Calculated properties

When N$_2$O/hydroxylated anatase TiO$_2$(001), terminal OH density 4.7 nm⁻² (coverage 0.78 per nm², intact) is calculated with HSE06-D3//r2SCAN+rVV10 (remark: not checked against measurements; the real surface's reconstruction is left out), the adsorption energy (negative if bound) is -0.35 eV. When OH on p(2×1)-O/W(110), 0.5 ML O in threefold hollows (coverage 0.88 per nm², intact) is calculated with RPBE (remark: not checked against measurements), the adsorption energy (negative if bound) is -3.58 eV. When adsorbed WCl$_5$ on bare amorphous InGaZnO$_4$ (coverage 0.86 per nm², intact) is calculated with ωB97M-V//r2SCAN+rVV10 (remark: not checked against measurements; partly dissociated, with a bond stretched by over 18%; one small patch, and a learned potential made the glass; a bond of the surface opens), the adsorption energy (negative if bound) is -4.09 eV. When 3-hexyne adsorbed on α-cristobalite SiO2(101) with 4.9 single silanols per nm² (coverage 0.61 per nm², intact) is calculated with rev-vdW-DF2//r2SCAN+rVV10 (remark: the same calculation in r2SCAN+rVV10 missed its lab check), the adsorption energy (negative if bound) is -0.64 eV. When HCl on 4H-SiC(000$\bar{1}$) terminated by one H atom per surface C atom (coverage 1.02 per nm², intact) is calculated with rev-vdW-DF2//r2SCAN+rVV10 (remark: not checked against measurements), the adsorption energy (negative if bound) is -0.16 eV. We ran ωB97M-V//r2SCAN+rVV10 on NF$_3$(ads) on β-Si$_3$N$_4$(0001), surface termination 6.0 OH/nm² + 6.0 NH/nm² (coverage 0.67 per nm², intact) (remark: not checked against measurements; the surface is metastable, as it has a lower form) and found that its adsorption energy (negative if bound) is -0.28 eV. We ran r2SCAN+rVV10 on tricarbonyl(1,3-cyclohexadiene)ruthenium adsorbed on Si(100)-(2×1), with one OH and one H on each dimer, and every OH on the same side of the row (coverage 0.85 per nm², intact) (remark: not checked against measurements) and found that its adsorption energy (negative if bound) is -0.65 eV. We ran optB88-vdW//rev-vdW-DF2 on CH3I adsorbed on Al-terminated RuAl(100) (remark: the same calculation in rev-vdW-DF2 missed its lab check) and found that its adsorption energy (negative if bound) is -0.53 eV and its formation energy (against CH4(g), HI(g) and H2(g)) is 0.10 eV.